Computed values

transition-state theory on r2SCAN+rVV10 predicts that the reaction [C2H3O2]* + Mo(CO)6 → [C2H3O2]Mo(CO)5* + CO at a full inhibitor layer of acetic acid (bound by AcOH + OH* → C2H3O2* + H2O; 3.4 per nm²), less one molecule per cell, on amorphous SiO₂ with 4.1 OH per 100 Å² of surface (1.45 nm² cell, gas at 10 Pa) (remark: not checked against measurements; one patch of a glass that a learned potential made; the slab has a lower form; with estimated vibrations) has a log10 of the net rate per site in s⁻¹ at 150 °C, ignoring competing reactions of -9.8, a log10 of the net rate per site in s⁻¹ at 250 °C, ignoring competing reactions of -7.8 and a log10 of the net rate per site in s⁻¹ at 350 °C, ignoring competing reactions of -6.4.
transition-state theory on rev-vdW-DF2//r2SCAN+rVV10 predicts that the reaction [C5H5N]* + Ru(PhEt)(Et-chd) → [C5H5N]Ru(PhEt)* + Et-chd (Ru(PhEt)(Et-chd) = (1-ethyl-1,4-cyclohexadiene)(ethylbenzene)ruthenium) at a full inhibitor layer of pyridine (bound by pyridine → pyridine*; 2.5 per nm²), less one molecule per cell, on bare Ru(0001) surface (1.57 nm² cell, gas at 10 Pa) (remark: not checked against measurements; a spectator ligand has slipped on or left its metal; from a constrained structure, not a true saddle; its electronic state is in doubt; with estimated vibrations) has a log10 of the net rate per site in s⁻¹ at 150 °C, ignoring competing reactions of -13.7, a log10 of the net rate per site in s⁻¹ at 250 °C, ignoring competing reactions of -10.3 and a log10 of the net rate per site in s⁻¹ at 350 °C, ignoring competing reactions of -8.9.
transition-state theory on ωB97M-V//r2SCAN+rVV10 predicts that the reaction N-H* + AlMe2(OiPr) → N-AlMe2* + iPrOH (AlMe2(OiPr) = isopropoxodimethylaluminium) on amorphous Si₃N₄ with 4.3 NH₂ and 4.3 NH per 100 Å² of surface (1.16 nm² cell, gas at 10 Pa) (remark: r2SCAN+rVV10 missed its lab check on sticking probabilities; a lower path may exist; its edge-sharing tetrahedra may be unusually reactive; one patch of a glass that a learned potential made; the slab has a lower form) has a log10 of the net rate per site in s⁻¹ at 150 °C, ignoring competing reactions of 3.2, a log10 of the net rate per site in s⁻¹ at 250 °C, ignoring competing reactions of 4.3, a log10 of the net rate per site in s⁻¹ at 350 °C, ignoring competing reactions of 4.3 and a log10 of the net rate per site in s⁻¹ at 450 °C, ignoring competing reactions of 4.1.
transition-state theory on optB88-vdW//r2SCAN+rVV10 gives the reaction CF3COOH → O2CCF3* + H* on amorphous Al₂O₃ with 7.2 OH per 100 Å² of surface (1.11 nm² cell, gas at 10 Pa) (remark: r2SCAN+rVV10 missed its lab check on sticking probabilities; one patch of a glass that a learned potential made; other bonds change too; the product can fall back, so it assumes a further step that takes 1 s; the product is barely a minimum; the slab has a lower form; with estimated vibrations) a log10 of the net rate per site in s⁻¹ at 150 °C, ignoring competing reactions of -2.4, a log10 of the net rate per site in s⁻¹ at 250 °C, ignoring competing reactions of -2.9, a log10 of the net rate per site in s⁻¹ at 350 °C, ignoring competing reactions of -4.7 and a log10 of the net rate per site in s⁻¹ at 450 °C, ignoring competing reactions of -6.0.